Simulation summary

r2SCAN run on orthorhombic CsNaRhH5 (Ama2, #40) finished: magnetic moment = 0.00 Bohr magnetons per atom
r2SCAN run on orthorhombic RaHgTeS (Cmc21, #36) finished: magnetic moment = 0.00 Bohr magnetons per atom
r2SCAN+rVV10 run on rhombohedral ZnAlSbS (R3m, #160) finished: magnetic moment = 0.00 Bohr magnetons per atom
r2SCAN run on trigonal KScW2O8 (P-3m1, #164) finished: magnetic moment = 0.00 Bohr magnetons per atom
r2SCAN+rVV10 run on CrO(OH) (R3m) finished: magnetic moment = 0.00 Bohr magnetons per atom
r2SCAN run on hexagonal KZnAs (P-6m2, #187) finished: magnetic moment = 0.00 Bohr magnetons per atom
r2SCAN run on orthorhombic Li2IrPd (Pmm2, #25) finished: magnetic moment = 0.00 Bohr magnetons per atom
r2SCAN run on cubic LiAg2Al (Fm-3m, #225) finished: magnetic moment = 0.00 Bohr magnetons per atom